{"formula": "hexagonal CsV3O6(SeO3)(TeO3)", "sg": "P63", "xc": "r²SCAN", "lowest principal piezoelectric d coefficient (E ∥ polar axis) [pC/N]": 3.2, "largest squared coupling factor of the thickness-shear mode [%]": 1.4, "highest e31,f of a substrate-clamped film [C/m2]": 0.38, "(e31,f²/ε)_max [GPa]": 1.7}
{"formula": "Li2CaSiO4", "sg": "Pmc21", "xc": "r²SCAN", "lowest principal piezoelectric d coefficient (E ∥ polar axis) [pC/N]": -4.9, "maximum shear-mode piezoelectric charge coefficient [pC/N]": 23.3, "largest squared coupling factor of the thickness-shear mode [%]": 12.8}
{"formula": "monoclinic RbNaSiO3", "sg": "P21", "xc": "r²SCAN", "lowest principal piezoelectric d coefficient (E ∥ polar axis) [pC/N]": -6.4, "maximum shear-mode piezoelectric charge coefficient [pC/N]": 10.5, "largest squared coupling factor of the thickness-shear mode [%]": 3.5}
{"formula": "wurtzite LiF", "sg": "P63mc", "xc": "PBEsol", "lowest principal piezoelectric d coefficient (E ∥ polar axis) [pC/N]": -13.2, "largest squared coupling factor of the thickness-shear mode [%]": 32.2, "highest e31,f of a substrate-clamped film [C/m2]": 1.00, "(e31,f²/ε)_max [GPa]": 17.0}
{"formula": "monoclinic K5Ti3O6F5", "sg": "P21", "xc": "r2SCAN+rVV10", "lowest principal piezoelectric d coefficient (E ∥ polar axis) [pC/N]": -48.3, "maximum shear-mode piezoelectric charge coefficient [pC/N]": 72.3, "largest squared coupling factor of the thickness-shear mode [%]": 14.8}